First-principles data

LDA gives Zr2SiGeO8 (I-4m2, #119) an E_f of -3.24 eV atom⁻¹.
LDA predicts that Mo3S3SeTe2 (Cm) has a hole effective mass (harmonic mean over directions) of 1.123 m_0.